crystal, symmetry, case, functional, adsorption energy E_ads of F at the HSE06 level [eV]
Ca3 O7 Zr2(100) surface, Cmc21, -, the study of adsorption in HSE06 (starting from r2SCAN's structures), 0.653
rock salt CaO(110) surface, Fm-3m, -, the study of adsorption in HSE06 (starting from r2SCAN's structures), 0.533
Ca1 Mg1 O2(10-14) surface, R-3m, -, the study of adsorption in HSE06 (starting from r2SCAN's structures), 0.998
Ruddlesden-Popper Sr2TiO4, I4/mmm, (001) surface, the study of adsorption in HSE06 (starting from r2SCAN's structures), 0.85
Sr5CaO6, C2/m, (131) surface, the study of adsorption in HSE06 (starting from r2SCAN's structures), 0.75
Ba1 O3 Sr2(10-12) surface, P-3m1, -, the study of adsorption in HSE06 (starting from r2SCAN's structures), 0.50
Ca1 O4 Y2(001) surface, Pnma, -, the study of adsorption in HSE06 (starting from r2SCAN's structures), 0.623
Lu2 O5 Zr1(110) surface, Cmcm, slab: large, the study of adsorption in HSE06 (starting from r2SCAN's structures), 1.267